| Compound | System | Theory | Remark | Mean ICOHP of the intact back bonds to F, N before the modification (surface Ga bonded to 1 F of the added atoms) [eV] | Mean ICOHP of the intact back bonds to F, N after the modification (surface Ga bonded to 1 F of the added atoms) [eV] |
|---|---|---|---|---|---|
| GaN(0001):F (3 F per 4 top Ga) + 1.0 HF nm⁻² | simulation cell with a 1.05 nm² cross-section parallel to the surface | r2SCAN+rVV10 | from a provisional projection; the polar slab has an unscreened field | -5.44 | -5.12 |